Computed values

Within r²SCAN+rVV10, triclinic C$_{16}$H$_{12}$N$_{3}$O$_{4}$Re in P$\bar{1}$ is found to have a nearest neighbours (H–C) of 1.08 Å, a nearest neighbours (C–O) of 1.16 Å, a nearest neighbours (N–C) of 1.34 Å and a nearest neighbours (Re–C) of 1.91 Å.
When SiO2 (amorphous, fused silica glass) is measured, the refractive index is 1.458 (at 589 nm). When SiO2 (phase not stated) is measured, the electronic permittivity is 2.3 (square of refractive index) and the size of the birefringence is 0.009. SiO2 in Pna21 was studied in r²SCAN shifted to the HSE06 gap, where its refractive index at long wavelengths equals 1.46, its electronic permittivity equals 2.13, its refractive index at 589 nm equals 1.47, its birefringence at long wavelengths equals 0.004, its birefringence at 589 nm equals 0.004 and its Abbe number equals 91.
CuPd4Se8 in R-3m was studied in r²SCAN, where its interband ε2 (0.5 eV) equals 34, its interband ε2 (0.75 eV) equals 31, its interband ε2 (1 eV) equals 16, its interband ε2 (1.25 eV) equals 29, its interband ε2 (1.5 eV) equals 34 and its interband ε2 (2 eV) equals 21.
Within r²SCAN+rVV10, monoclinic C$_{14}$H$_{15}$NO$_{3}$S in P2$_{1}$ is found to have a volume of 9.6 Å³ per atom.
Rb2AgPa2Se6 in C2/m was studied in r²SCAN+rVV10, where its mean electron mass equals 8.10 electron masses.
Ho3InN in Pm-3m was studied in r²SCAN, where its electrons per atom (filled shells, N 2p) equals 4.1 and its band centre from the Fermi level (filled shells, N 2p) equals -4.10 eV.
Within r²SCAN, monoclinic Zn$_{3}$GeTe$_{2}$F$_{6}$ in C2 is found to have a volume of 17.0 Å³ per atom.
Within r²SCAN, triclinic AlGa$_{2}$Ag$_{6}$ in P$\bar{1}$ is found to have a resistivity times mean free path along worst axis of 14.1 ×10⁻¹⁶ Ω m².